Computed values

Within r²SCAN, an O atom (bonded to 3 In and 1 Ga; to 2 In and 1 Ga without the defect; 3.31 Å from the defect) at an O vacancy (charge 0; the missing O was bonded to 2 In and 1 Ga; nearest metals Ga at 1.5 Å, In at 1.7 Å, In at 2.7 Å, Ga at 3.1 Å and Ga at 3.2 Å) in amorphous InGaO_x (In/Ga = 1/1) (remark: such values missed their lab check; a learned potential made the glass) is found to have a quadrupole coupling C_Q of ¹⁷O of 4.19 MHz and a field-gradient asymmetry η of 0.45.

Within r2SCAN + Boltzmann transport with a constant mean free path, Ni3In2S2 shandite (structure optimized with r2SCAN) (remark: this method missed its lab check; the bands' parts of the mean Hall coefficient nearly cancel, so unequal scattering could change even its sign; so anisotropic that a polycrystal's value can lie far from the mean) is found to have an ordinary weak-field Hall coefficient at 295 K (negative if electron-like) (field along a) of -1.92 ×10⁻¹⁰ m³/C, an ordinary weak-field Hall coefficient at 295 K (negative if electron-like) (field along c) of 3.01 ×10⁻¹⁰ m³/C and an ordinary weak-field Hall coefficient at 295 K (negative if electron-like) (averaged over directions) of -0.275 ×10⁻¹⁰ m³/C.

the bond-breaking step that turns adsorbed CH3Br into adsorbed CH3 plus bromine adatom on Al/Sc-terminated Al3Sc(111) was studied in harmonic transition-state theory on optB88-vdW//rev-vdW-DF2 (remark: the same calculation in rev-vdW-DF2 missed its lab check on barriers), where its log10 of the forward rate constant in s⁻¹ (200 °C) equals 10.3, its log10 of the forward rate constant in s⁻¹ (300 °C) equals 10.9, its log10 of the forward rate constant in s⁻¹ (400 °C) equals 11.4, its log10 of the backward rate constant in s⁻¹ (300 °C, per site at unit coverages) equals -3.5 and its log10 of the reaction probability per collision from the gas (300 °C) equals 0.0.

Within r2SCAN-D4//ωB97X-D3(BJ), the gas-phase dissociative ionization e⁻ + AlMeCl → AlMe⁺ + Cl + 2 e⁻ (remark: not checked against measurements) is found to have a thermochemical threshold energy at 0 K of 11.50 eV.